Calculated properties

the reaction Mo((CH3)3CN)2(N(CH3)2)2* → Mo((CH3)3CN)2(CH3NCH2)(N(CH3)2)* + H* on Mo(110) precovered with 14.3 Zn per nm² (supercell area of 1.75 nm²) was studied in optB88-vdW//rev-vdW-DF2 (remark: the same calculation in rev-vdW-DF2 missed its lab check on clean surfaces' barriers), where its forward barrier Ea,fwd, referenced to the adsorbed reactant equals 1.53 eV and its apparent activation barrier, referenced to the gas-phase reactant equals 0.10 eV.